Calculated properties

| formula | space group | system | functional | remark | result |
|---|---|---|---|---|---|
| a regular Ge-O bond near the interface of GeO2 on Ge(001) | - | 1.4 Å into the amorphous GeO2 from interface 1, total charge 0, reaction: Ge-O + H2 → Ge-H + H-O | RPBE | one path at one site in one model; may include a change elsewhere in the stack; not checked against measurements | forward reaction barrier 1.58 eV; backward barrier 1.86 eV; energy of the final state relative to the initial state -0.28 eV |
| Ni2Si | Pnma | Ag-for-Ni substitution (Ag_Ni), the lowest of the inequivalent sites, rich limits set by the pure elements or spontaneous vacancies, ignoring other compounds | RPBE on r²SCAN geometries | not checked against measurements | defect formation energy of dissolved Ag, Ni-rich chemical potentials, bulk Ag reference 1.89 eV; defect formation energy of dissolved Ag, Si-rich chemical potentials, bulk Ag reference 1.12 eV |
| Ga-Zn-O in the amorphous phase (Ga:Zn at. ratio 2:1) | - | O atom (bonded to 2 Ga and 1 Zn; 2.56 Å from the defect) at an O vacancy (charge 0; the missing O was bonded to 3 Ga; nearest metals Ga at 1.4 Å, Ga at 1.9 Å, Ga at 2.7 Å, Zn at 3.2 Å and Ga at 3.5 Å) | LAK on r²SCAN geometries | such values missed their lab check; a learned potential made the glass; the sign means little, as η is near 1 | ¹⁷O C_Q 4.43 MHz |
| wurtzite AlN | - | Ca-Mg pair (Ca_Al–Mg_Al), charge -1, spin 1/2, about Cs symmetry, nucleus: Mg with 4 N at 2.00 to 2.08 Å, part of the defect, 2.08 Å from the atom with the most spin | PBEsol on HSE06 geometries | the isotropic part lacks core polarization | isotropic HFCC of magnesium-25 2.62 MHz; b(²⁵Mg) = (A∥ − a)/2 -0.26 MHz |
| bare (111)-oriented aluminum surface | - | Cl atom (bonded to W) of intact adsorbed WCl5, coverage 0.91 per nm² | PBEsol ΔSCF on r²SCAN+rVV10 geometries | its lab check passed, but had no case like this; may be in another magnetic state; a charge-transfer final state, so the main line may lie higher | Cl 2p3/2 binding energy (referenced to the Fermi level, calibrated to one measured line) 197.40 eV |
| tetragonal SrTiO3 | I4/mcm | Cd on Ti's site, net spin 1 μB at charge -1 and 0 μB at charge -2 | HISS | one charge is never the lowest (negative U); depends on the cell's size; may include a distortion of the host itself; such barriers missed their lab check, and real ones can be far lower | classical electron-capture energy barrier from the crossing of the configuration-coordinate curves, initial charge -1 0.35 eV |
| SiO2/GaN stack with interfaces on the polar GaN faces | - | Ga atom (bonded to 4 N at 1.83 to 1.94 Å; 1.8 Å from the defect's centre; 1.6 Å into the GaN from the interface at the N face (000-1) of GaN) at an N dangling bond (backed by three Ga) (charge -1; 1.0 Å into the GaN from the interface at the N face (000-1) of GaN) in a stack | PBEsol ΔSCF on HSE06 geometries | atoms' shifts narrowly missed their lab check; one small model of the interface | Ga 2p binding energy shift referenced to the average in the interior of defect-free GaN -1.07 eV; Ga 2p binding energy shift due to initial-state effects, relative to the line averaged over the GaN interior before the defect is introduced -1.13 eV; contribution of final-state effects to the gallium 2p XPS peak shift from the mean position inside the GaN without the defect 0.06 eV |
| hydroxylated α-Al2O3(0001) with 15.3 bridging OH per nm² | - | reaction O-H* + Cu(hfac)(vtms) → O-Cu(vtms)* + Hhfac (first ligand exchange; vtms = vinyltrimethylsilane), 1.37 nm² cell | HSE06-D3(BJ)//r²SCAN+rVV10 | - | calculated E_gap (thin slab, incl. surface states, before reaction) 5.65 eV; top of the slab's occupied states referenced to vacuum before the step -6.32 eV; slab LUMO energy relative to vacuum before the reaction step -0.68 eV; calculated HOMO–LUMO gap of the thin slab after reaction (including surface states, any gaseous by-product removed) 4.73 eV; highest occupied level of the slab relative to the vacuum level after the reaction and removal of any gaseous product -5.59 eV; lowest unoccupied energy level of the product slab with respect to vacuum, without any gaseous by-product -0.86 eV |
| β-Si3N4(0001) surface with 6.0 NH2/nm² and 6.0 NH/nm² | - | reaction N-InMe2* + N2H4 → N-InMe(NHNH2)* + CH4 (co-reactant's ligand exchange; following N-H* + InMe3 → N-InMe2* + CH4; the grafted In is bonded to one N and two NH2 of the surface), 1.50 nm² cell | r²SCAN+rVV10 | this method missed its lab check on barriers; other bonds change too | ΔE‡ relative to the adsorbed reactants 1.46 eV |
| fluorinated rutile SnO2(110), with 4.7 terminal F and 4.7 bridging F per nm² | - | recoil ejection of F from the surface, kick along the outward normal to the F atom, which has 1 F-Sn bond to the surface and is outermost, 1.29 nm² cell at 0 K, one trajectory after a recoil of 4.687 eV | r²SCAN molecular dynamics | - | height of the F atom above its initial position at 8.31 fs 0.53 Å; height of the F atom above its initial position at 19.38 fs 1.06 Å; height of the F atom above its initial position at 35.59 fs 1.57 Å; height of the F atom above its initial position at 56.59 fs 2.04 Å |
| amorphous In-Ga-Zn oxide (In:Ga:Zn = 10:1:1) | - | O atom (bonded to 3 In and 1 Zn; 3.37 Å from the defect) at an O vacancy holding one H (charge +1; as H on metal; the missing O was bonded to 1 In, 1 Ga and 1 Zn; nearest metals Ga at 1.8 Å, Zn at 2.0 Å, In at 2.2 Å, In at 3.3 Å and In at 3.7 Å) | LAK on r²SCAN geometries | such values missed their lab check; a learned potential made the glass; the structure isn't a minimum in HSE06 | ¹⁷O C_Q 2.15 MHz |
| dicobalt hexacarbonyl tert-butylacetylene adsorbed on chlorinated rutile TiO2(110), with 2.6 terminal Cl and 2.6 bridging Cl per nm² | - | coverage 0.44 per nm², intact | ωB97M-V//r²SCAN+rVV10 | not checked against measurements; depends on the slab's thickness | adsorption energy, negative when adsorption is favourable -1.54 eV |
| cyclo[C(CH)CCCHCH(O)](ads) + O(ads) → cyclo[C(CH)CCCCH(O)](ads) + OH(ads) on Ir(100) | - | - | harmonic transition-state theory on RPBE//rev-vdW-DF2 | - | common logarithm of the rate constant of the forward reaction in s⁻¹ per site, at 200 °C and unit coverages -2.9; common logarithm of the rate constant of the forward reaction in s⁻¹ per site, at 300 °C and unit coverages -0.2; common logarithm of the rate constant of the forward reaction in s⁻¹ per site, at 400 °C and unit coverages 1.7; 300 °C reverse rate constant per site at unit coverages, log10(k/s⁻¹) 3.5 |
| the reaction NH2* + O* → NH* + OH* on Si/Ti-terminated Ti5Si3(0001) | - | - | RPBE//rev-vdW-DF2 | not checked against measurements; the program warned about an electronic state; an adsorbed atom has sunk below the surface | reaction energy relative to isolated adsorbed species, without coadsorbate interactions 0.37 eV |
| wurtzite GaN | P6_3mc | Fe interstitial (Fe_i), charge +3, 5 unpaired electrons, no free-carrier scattering, 1e20 defects/cm³, averaged over directions | PBEsol (partly with r²SCAN force constants) + T-matrix and Boltzmann transport | the same calculation in r2SCAN missed its lab check on dopants that give free carriers; the defect's scattering is probably a little low; leaves out scattering by the defect's spin or reorientation | phonon thermal conductivity degradation (T = 300 K) 58 %; thermal resistivity increment ΔW (300 K) 6.1 m K/kW |
| GaSe-type Ga2SSe bilayer in AbbA CbbC stacking with the layers facing each other through their S planes, each layer S-Ga-Ga-Se from the interface outward | - | sites lettered from the bottom, anions in capitals | r²SCAN+rVV10 | not checked against measurements | calculated bandgap energy 2.17 eV |
| Ge | Fd-3m | ordered Sn-for-Ge substitution (1 per 16 Ge sites), neutral Ge15Sn cell of symmetry F-43m, in shear on (111) along [11-2], other stresses relaxed | HSE06 on r²SCAN geometries | not checked against measurements; a rough estimate, from a coarse k-mesh; earlier instabilities weren't tested | ideal shear strength (estimated at the r2SCAN peak strain) 6.36 GPa |
| wurtzite ZnO | - | Ag-N pair (Ag_Zn–N_O), charge -1, C3v symmetry | DFT-r2SCAN | - | ⟨d(N–Zn)⟩ over 3 Zn neighbors of the defect N 1.914 Å; total magnetic moment (spin contribution) 1 μB |
| ZB GaAs | - | Cu-Sn pair (Cu_Ga–Sn_Ga), in its lowest form at each charge | DFT-HSE06 | - | lowest principal elastic dipole moment at charge 0 (positive sign: defect expands the lattice) -1.3 eV; second-largest principal component of the elastic dipole tensor for charge state 0 (positive if the defect expands the lattice) 4.6 eV; elastic dipole tensor, max. principal value (q = 0, > 0 for expansion) 4.9 eV |
| bixbyite In2O3 | - | Mo-vacancy pair (Mo_In–V_In), charge +1, spin 1/2, on the In site with 6 O at a mean 2.18 Å and the In site with 6 O at a mean 2.19 Å, about C1 symmetry, nucleus: O with 4 In at 2.16 to 2.22 Å, 2.66 Å from the atom with the most spin | r²SCAN on HSE06 geometries | this charge is never the stable one; the sign means little, as η is near 1 | ¹⁷O quadrupolar coupling constant CQ -1.53 MHz |
| gas-phase reaction Sn(OAc)2 → Sn(OAc) + OAc | - | - | CCSD(T)//PBE0-D3(BJ) | not checked against measurements; the program warned about an electronic state | bond dissociation energy at 298 K (as an enthalpy) 411.3 kJ mol⁻¹ |
| perovskite-type CaTiO3 containing 1 K on Ca sites and 1 Nb on Ti sites per 8 formula units | - | one quasi-random cell, stress-free, space group P1, pseudocubic axes a ≤ b ≤ c | DFT-PBEsol | the same calculation in r2SCAN+rVV10 missed its lab check; the perovskite cell's tilts and polarity may come from its cation order; the cell is polar, so this may be a frozen ferroelectric's response | soft-mode frequency along the a axis 74 1/cm; soft-mode wavenumber along b 91 1/cm; polar soft-mode frequency ωSM along c 202 1/cm; soft-mode dielectric strength normalised to the sum over all polar phonons (E ∥ a) 0.45; soft-mode fraction of the ionic dielectric constant along b 0.33; Δε_soft/ε_ion along c 0.07 |
| alpha-cristobalite SiO2 (101) surface carrying 4.9 × 10¹⁴ single silanols/cm² | - | band of the bend of OH bonded to Hf and Si (one mode per cell) at the reacting site after the step O-HfBr3* + H → O-HfBr2* + HBr (earlier: HfBr4 binds at O-H and loses Br as HBr), 1.6 nm² cell | DFT-PBEsol | such values missed their lab check in r2SCAN+rVV10; the product may have lower forms | vibrational frequency in the harmonic approximation 1097 1/cm |
| SnSSe (Se-Sn-S upward) stacked on GaSe in the AbbA CbA configuration | - | sites lettered from the bottom, anions in capitals, strained to a common lattice | DFT (LDA) | not checked against measurements | calculated bandgap energy 0.58 eV |